{"formula": "Th2VN3", "sg": "Immm", "case": "(013) surface", "xc": "r2SCAN", "workfunction [eV]": 3.31}
{"formula": "tetragonal Ni-Ir-Zn compound NiIr2Zn", "sg": "I-4m2, tetragonal", "xc": "r2SCAN", "volume [Å³/atom]": 13.1}
{"formula": "orthorhombic N1 O1 P1", "sg": "P2221, orthorhombic", "xc": "r2SCAN", "magnetic moment per atom [Bohr magnetons per atom]": 0.00}
{"formula": "Al4C3", "sg": "Fd-3m", "xc": "r2SCAN", "⟨γ⟩_Wulff [J m⁻²]": 2.25, "ECS flatness": 1, "elongation of the equilibrium crystal habit": 1, "Wadell sphericity of the Wulff polyhedron": 0.95, "ΔE_f (5 nm particle) [eV per atom]": -0.009}
{"formula": "Zr2CBr2", "sg": "R-3m", "xc": "rev-vdW-DF2", "magnetic moment per atom [Bohr magnetons per atom]": 0.00}
{"formula": "aluminum-doped 4H-SiC with a doping concentration of 10^20.5 cm⁻³, grown at 1725 °C, an anion share of 0.9 and a hydrogen pressure of 10^−1 bar", "xc": "VASP (PBEsol with hybrid band edges)", "remark": "hydrogen from H2 or its compound with the anion, whichever gives it the lower chemical potential", "log₁₀ of the hole density in cm⁻³": 17.65, "log₁₀ of the concentration of compensating charges in cm⁻³": 19.2, "dopant chemical potential relative to saturation [eV]": 0.520}
{"formula": "tetragonal thorium hafnium antimonide ThHfSb", "sg": "I4/mmm, tetragonal", "xc": "r2SCAN+rVV10", "magnetic moment per atom [Bohr magnetons per atom]": 0.00}
{"formula": "LuOCl", "sg": "R-3m", "xc": "r2SCAN+rVV10", "calculated density [g/cm3]": 6.93, "decomposition energy ΔE_d (compound minus competing phases) [meV/atom]": -114, "atomization energy per atom [eV per atom]": 6.37}